DFT results

r2SCAN run on 2H-silver gallium oxide (P63/mmc) finished: net moment = 0.00 μB per atom
ensemble Monte Carlo (on r²SCAN's valleys corrected by HSE06) run on KMgAs (P4/nmm) finished: fall of the electrons' velocity between the field of its maximum and twice that field at 600 K = 31 %, maximum drift velocity of electrons at 600 K = 0.91 10⁷ cm/s, field at which electrons reach 90% of their maximum velocity at 600 K = 47 kV/cm, electron mobility along the field by Monte Carlo at 600 K = 190 cm²/(V s), field at the electrons' peak velocity at 600 K = 62 kV/cm, mean energy of electrons at 100 kV/cm and 600 K = 0.668 eV